| Formula | Symmetry | System | Method | Remark | Result |
|---|---|---|---|---|---|
| InAs (F-43m) at 6.25% Bi occupancy of the As site (1.1×10²¹ Bi atoms per cm³) | - | neutral dopants in a periodic supercell, lattice constants fixed at the undoped r2SCAN+rVV10 values, without SOC | r²SCAN | not checked against measurements | number of free carriers each dopant contributes to the host bands 0.00 |
| β-ZrF4(100) with one added ZrF4 unit | - | reaction ZrCl2* + F* + SiCl4(g) → ZrCl3* + SiFCl3(g) at the added Zr atom (originally bonded to 6 F), 1.54 nm² cell | rev-vdW-DF2//r2SCAN+rVV10 | not checked against measurements | reaction energy of ligand uptake -0.23 eV |
| subsurface interstitial H under the Al/Ni-terminated NiAl(110) surface | - | the most weakly bound atom of an adsorbed layer of 10.0 H atoms/nm² (7 per cell), with the others left on the surface, most stable site 2.15 to 4.3 Å deep | rev-vdW-DF2 | this method missed its lab check on pure metals | energy relative to the H adatom 0.62 eV |
| amorphous SiO2 with 4.1 OH per nm² | - | reaction [C5H13O2Si]* + Ru(chd)(CO)3 → [C5H13O2Si]Ru(chd)(CO)2* + CO (Ru(chd)(CO)3 = tricarbonyl(1,3-cyclohexadiene)ruthenium) at a full inhibitor layer of trimethoxy(propyl)silane (bound by Si(nPr)(OMe)3 + H* → SiC5H13O2* + CH4O; 2.8 per nm²), 1.45 nm² cell, gas at 10 Pa | transition-state theory on ωB97M-V//r2SCAN+rVV10 | not checked against measurements; an unconfirmed saddle; one patch of a glass that a learned potential made; the slab has a lower form; with estimated vibrations | Arrhenius activation energy at 250 °C, relative to the adsorbed state 1.78 eV; log10 of the forward rate constant from the adsorbed state (s⁻¹) at 250 °C -3.2; log10 of the rate constant of the reverse reaction in s⁻¹ at 250 °C 7.3; base-10 logarithm of the reactive sticking coefficient, 250 °C -16.0 |
| hydrogenated amorphous SiCN with 39 atomic percent hydrogen (simulated as Si36N22C28H54) | - | reaction Si-H + H2S → Si-SH + H2 of one molecule with one Si-H bond, at one 1.49 Å bond picked as typical, with the attacked Si bonded to H at 1.49, N at 1.74, N at 1.75 and C at 1.88 Å, and the leaving H to 1 Si | rev-vdW-DF2 on r2SCAN+rVV10 geometries | the same calculation in r2SCAN+rVV10 missed its lab check on reaction energies; the glass is a bond-switching model | final-state energy relative to the free reactant molecule and pristine glass (by-product in the gas phase, negative if exoergic) -0.39 eV |
| the gas-phase reaction In(SH)3 → In(SH)2 + SH | - | - | a collision-limit estimate on ωB97M(2)//PBE0-D3(BJ) | not checked against measurements | log10 of the upper-bound first-order rate constant (s⁻¹) in the high-pressure limit at 200 °C -15.5; log10 of the upper-bound first-order rate constant (s⁻¹) in the high-pressure limit at 300 °C -9.6; log10 of the upper-bound first-order rate constant (s⁻¹) in the high-pressure limit at 400 °C -5.5 |
| a single Ru adatom on W(110), with half a layer of O in threefold hollows (2×1) | - | - | r2SCAN+rVV10 | this method missed its lab check on barriers; the adatom is metastable, as it's lower once it enters or rearranges the surface; a lower route may have been missed | surface migration energy by the hopping mechanism, second easiest direction 1.397 eV |
| low-density a-InGaZnO4 (ρ = 4.75 g/cm³) | - | O atom (bonded to 2 Ga and 1 Zn; 3.71 Å from the defect) at interstitial H (charge +1; as a hydroxyl; nearest metals Ga at 2.4 Å, In at 2.7 Å, Ga at 3.3 Å, Zn at 3.5 Å and Ga at 3.7 Å) | r²SCAN | not checked against measurements; a learned potential made the glass; without the cell's charged background, about 0.2 eV higher per unit of positive charge; with the core hole its sign may differ | O 1s binding energy shift in the initial-state approximation, relative to the O mean in the pristine film 0.62 eV; O 1s binding energy shift in the initial-state approximation, relative to the same atom without the defect 0.15 eV |
| an isolated pair of neutral As and Pb atoms | - | lowest electronic state found, head-on collision, by centre-of-mass energy | scalar-relativistic ωB97M-V | not checked against measurements; lacks spin-orbit coupling, which matters here | internuclear separation at closest approach for E = 1 eV 1.940 Å; internuclear separation at closest approach for E = 3 eV 1.851 Å; internuclear separation at closest approach for E = 10 eV 1.674 Å; internuclear separation at closest approach for E = 30 eV 1.452 Å; internuclear separation at closest approach for E = 100 eV 1.182 Å |
| TaN | P-6m2, No. 187 | unsupported Ø 0.75 nm nanowire with [2-1-10] axial orientation, made, 12 atoms per unit cell, composition Ta6N6, T = 300 K, transport along the wire axis | PBEsol on rescaled r2SCAN geometries | not checked against measurements; functionals differ widely on its moments | ballistic conductance 4.99 G₀; G_ballistic/A 0.887 ×10¹⁵ S/m²; bulk-normalized ballistic conductance per area 19.1; electrical conductivity normalized to the bulk value for the same constant relaxation time 19.5; majority-spin ballistic conductance fraction G_maj/(G_maj + G_min) 61 % |
| alpha-Al2O3 | R-3c | Sb on Al's site, net spin 1 μB at charge +1 and 0 μB at charge 0 | r²SCAN | one charge is never the lowest (negative U); this method missed its lab check | trap level E_t − E_v (1+/0) 3.32 eV; trap depth E_c − E_t (1+/0) 3.83 eV |
| Si–Si bond rupture in aqueous medium with H2F3⁻ as the etching species (silicon represented by the cluster Si(SiH3)(OH)2–SiH3) | - | 3 extra explicit H2O, [etchant] = 1 M, associative pathway | PBE0-D3(BJ)/SMD//B3LYP-D4 | this method missed its lab check | ΔG of the reactant complex vs. separated reactants (25 °C) 7.9 kJ/mol; Gibbs energy change at 25 °C on going from the separated reactants to transition state 1 (Si-F formation accompanied by 3 H transfers) 48.8 kJ/mol; Gibbs free energy of the intermediate (adduct) relative to the separated reactants at 25 °C 32.6 kJ/mol; free energy of the second transition state (Si–Si bond breaking, 4 hydrogen transfers) with respect to the isolated reactants at 25 °C 54.1 kJ/mol; Gibbs free energy change from the separated reactants to the product complex at 25 °C -95.1 kJ/mol |
| amorphous In-Ga-Zn oxide (In:Ga:Zn = 4:2:3) | - | O atom (bonded to 1 In, 1 Ga and 1 Zn at 1.83 to 2.21 Å) (the higher in coupling of 2 such), defect-free, quenched sample 3 | r²SCAN | such values missed their lab check; a learned potential made the glass | ¹⁷O C_Q 5.78 MHz; asymmetry parameter η of the electric field gradient tensor 0.32 |
| 2H-MoS2 | P63/mmc | interstitial K | HSE06 + a hydrogenic model with r2SCAN's band mass | a lower state may be missing; this method missed its lab check | trap level E_t − E_v (1+/0) 1.36 eV; trap depth E_c − E_t (1+/0) 0.09 eV |
| HMe-amd adsorbed on Sc/Si-terminated ScSi(010) (axes c < a < b) | - | HMe-amd: N,N'-dimethylacetamidine | rev-vdW-DF2 | the program warned about an electronic state | ΔZPE of adsorption -0.01 eV; adsorbate net charge from Bader charge analysis -1.11 e; adsorption-induced work function change at a coverage of one adsorbate per 1.16 nm² 0.07 eV; maximum harmonic vibrational wavenumber of the adsorbate 3311 cm^-1 |
| Σ33 (441)[1-10] symmetric tilt grain boundary in fcc Ag | - | - | PBEsol + Landauer transport | the same calculation in r2SCAN missed its lab check; a lower structure may exist; may depend on the cell's size | specific resistance (resistance × area) 0.217 fΩ m²; average probability of electron reflection 16.3 %; G/A (Landauer) 0.7502 ×10¹⁵ S/m² |